Simulation summary

| Crystal | System | Method | Remark | Screening function χ at an internuclear separation of 1.3 Å | Screening function χ at an internuclear separation of 1.4 Å | Screening function χ at an internuclear separation of 1.5 Å | Screening function χ at an internuclear separation of 1.6 Å | Screening function χ at an internuclear separation of 1.8 Å | Screening function χ at an internuclear separation of 2 Å |
|---|---|---|---|---|---|---|---|---|---|
| isolated neutral O–Ne atom pair | lowest electronic state found, interaction energy divided by the bare nuclear Coulomb repulsion | scalar-relativistic r²SCAN | not checked against measurements | 0.00535 | 0.00460 | 0.00388 | 0.00266 | 0.00120 | 0.000510 |